DFT results

compound & symmetry & case & theory & remark & result & experimental value \\
\hline
B3 BeTe(110)/cubic Ge(110) & - & - & r2SCAN+rVV10 with HSE06 band edges & - & valence-band edge of the film above that of the substrate -1.10 eV; conduction-band edge of the film above that of the substrate 0.611 eV & - \\
orthorhombic Hf3AlN(010) grown on cubic CaO(100) & - & - & r2SCAN+rVV10 & - & shortest interatomic distance across the interface 2.21 Å; interface dipole barrier 3.82 eV & - \\
CuPd(110) on LaScO3(100) (orthorhombic perovskite structure) & - & - & r2SCAN+rVV10 & - & equilibrium interface separation d_eq 2.02 Å & - \\
In0.125Ga0.875As0.625Sb0.375/Al0.5625Ga0.4375As0.375Sb0.625 heterostructure, pseudomorphic on InP(001) & - & - & HSE06 with spin–orbit coupling & - & conduction-band edge of the second layer above that of the first layer 0.693 eV; valence-band edge of the first layer above that of the second layer 0.0799 eV; calculated band gap of the first layer 0.596 eV; calculated band gap of the second layer 1.37 eV & - \\
cubic TiN(100) grown on rhombohedral Sb(0001) & - & - & r2SCAN+rVV10 & - & separation work 0.637 J m⁻²; shortest interatomic distance across the interface 3.03 Å; work function difference (film minus the substrate) -1.42 eV & - \\
Pnma TiSi(110) on Fd-3m C(100) & - & - & r2SCAN+rVV10 & this method failed a lab check: work of separation & separation work 3.19 J m⁻² & - \\
hexagonal Ti(0001) grown on GaSe(0001) [P63/mmc], coincidence cell 2 & - & - & r2SCAN+rVV10 & - & shortest interatomic distance across the interface 2.45 Å; interface dipole barrier -0.268 eV & - \\
rutile-type IrO2(101) grown on hexagonal Cd(10-10) & - & - & r2SCAN+rVV10 & - & separation work 1.82 J m⁻²; shortest interatomic distance across the interface 2.29 Å; work function difference (film minus the substrate) 1.42 eV & - \\
CsY4Ni3C9 & Pmn21 & - & DFT (r2SCAN) & - & mass per unit volume 5.04 g/cm3; energy above the lowest-energy combination of other phases 87 meV/atom; cohesive energy 6.16 eV atom⁻¹; DOS(E_F) 0.20 per eV per atom & - \\
Fm-3m Al(100) on R-3 CaSnF6(01-12) & - & - & r2SCAN+rVV10 & - & shortest interatomic distance across the interface 1.91 Å; interface dipole barrier 1.09 eV & - \\
face-centered cubic Au(111) grown on hexagonal MoTe2(0001) & - & - & r2SCAN+rVV10 & - & shortest interatomic distance across the interface 2.81 Å; interface dipole barrier 0.843 eV & - \\
P-3m1 SnS2(0001) on P-3m1 HfSe2(0001) & - & - & r2SCAN+rVV10 & - & separation work 0.292 J m⁻²; shortest interatomic distance across the interface 3.75 Å; interface dipole barrier 0.0125 eV & - \\
4H-ZnS & P63mc & partner: Ag(001), face: (1 0 0) & DFT (r2SCAN) & - & work of adhesion at the interface with Ag(001) calculated with the r2SCAN functional 0.54 J m⁻²; r2SCAN wetting ratio with Ag(001) 0.27; γ_int with Ag(001) (r2SCAN) 1.10 J m⁻² & - \\
cubic ZnS(100)/hexagonal ZnO(11-20) & - & - & r2SCAN+rVV10 with HSE06 band edges & - & valence-band edge of the film above that of the substrate 0.396 eV; conduction-band edge of the film above that of the substrate 1.28 eV & the interface of ZnS with ZnO: valence band offset 1.7 eV (ZnS's edge is the higher, film, 298 K, UPS), conduction band offset 2.15 eV (ZnS's edge is the higher, film, derived from measured valence band offset and bandgap difference, UPS plus bandgaps) \\
Im-3m Fe(100) on F-43m AlSb(100), fit 2 & - & - & r2SCAN+rVV10 with HSE06 band edges & this method failed a lab check: a barrier's change between two metals on one substrate & n-type Schottky barrier height 1.28 eV; p-type Schottky barrier height 0.271 eV & - \\
I4/mmm In(110) on Pa-3 SrN2O6(100) & - & - & r2SCAN+rVV10 & - & shortest interatomic distance across the interface 2.80 Å; interface dipole barrier -0.442 eV & - \\
Si0.9375Ge0.0625/Si0.8125Ge0.1875 heterostructure, pseudomorphic on Si0.75Ge0.25(001) & - & - & HSE06 with spin–orbit coupling & - & conduction-band edge of the second layer above that of the first layer 0.0984 eV; valence-band edge of the first layer above that of the second layer -0.0691 eV; calculated band gap of the first layer 0.978 eV; calculated band gap of the second layer 1.01 eV & - \\
NaCl-type LiI(100) grown on half-Heusler ZrCoBi(110) & - & - & r2SCAN+rVV10 & - & separation work 0.765 J m⁻²; shortest interatomic distance across the interface 2.59 Å; interface dipole barrier -1.37 eV & - \\
hexagonal BeO(10-10)/orthorhombic BeSiN2(010) & - & - & r2SCAN+rVV10 with HSE06 band edges & - & valence-band edge of the film above that of the substrate -1.46 eV; conduction-band edge of the film above that of the substrate 1.63 eV & - \\
Fm-3m ScN(100) on P63mc ZnO(10-10) & - & - & r2SCAN+rVV10 & - & separation work 1.39 J m⁻²; shortest interatomic distance across the interface 2.10 Å; interface dipole barrier -1.10 eV & - \\
Fm-3m Al(111) on F-43m ZnS(111)B, fit 3 & - & - & r2SCAN+rVV10 & this method failed a lab check: work of separation & separation work 0.881 J m⁻² & - \\
AlB8C2Sc3Ta2Ti2 & P-6m2 & - & r2SCAN+rVV10 & - & E_f -0.91 eV atom⁻¹ & - \\
AuSr on amorphous Al2O3 & - & - & DFT (r2SCAN) & a learned potential made the glass; this method failed a lab check: effective work function on HfO₂ & effective metal work function 3.23 eV & - \\
hexagonal Ti2AlC(0001) grown on hexagonal ZnO(10-10) & - & - & r2SCAN+rVV10 & - & shortest interatomic distance across the interface 2.04 Å; interface dipole barrier 0.218 eV & - \\
trigonal MgCl2(0001) grown on rhombohedral ScCl3(0001) & - & - & r2SCAN+rVV10 & - & separation work 0.187 J m⁻²; shortest interatomic distance across the interface 3.65 Å; interface dipole barrier 0.00497 eV & - \\
cubic BaS(100) grown on cubic NaCl(100) & - & - & r2SCAN+rVV10 & - & separation work 0.265 J m⁻²; shortest interatomic distance across the interface 2.92 Å; interface dipole barrier 0.234 eV & - \\
Pm-3m ScAl3(111) on P-3m1 La2O3(0001) & - & - & r2SCAN+rVV10 with HSE06 band edges & this method failed a lab check: a barrier's change between two metals on one substrate & n-type Schottky barrier height 1.06 eV; p-type Schottky barrier height 4.22 eV & - \\
Pnma YScO3(001) on F-43m ZnSe(110) & - & - & r2SCAN+rVV10 & - & separation work 1.30 J m⁻²; shortest interatomic distance across the interface 1.95 Å; interface dipole barrier -0.794 eV & - \\
cubic AlP(110)/cubic ZnSe(110) & - & - & r2SCAN+rVV10 with HSE06 band edges & - & valence-band edge of the film above that of the substrate -0.195 eV; conduction-band edge of the film above that of the substrate -0.271 eV & - \\
NbC(100)–1L WSe2 interface & - & - & r2SCAN+rVV10 with HSE06 band edges & this method failed a lab check: a barrier's change between two contacts, against spectra & n-type Schottky barrier height 0.361 eV; p-type Schottky barrier height 1.39 eV & - \\
AlAs/GaAs0.5625Sb0.4375 on GaAs(001) & - & - & HSE06 with spin–orbit coupling & - & conduction-band edge of the second layer above that of the first layer 0.0895 eV; valence-band edge of the first layer above that of the second layer -1.20 eV; calculated band gap of the first layer 1.97 eV; calculated band gap of the second layer 0.866 eV & - \\
Cmcm TaB(010) on P-3m1 Sc2C(01-11) & - & - & r2SCAN+rVV10 & - & separation work 4.93 J m⁻²; shortest interatomic distance across the interface 2.09 Å; work function difference (film minus the substrate) 1.16 eV & - \\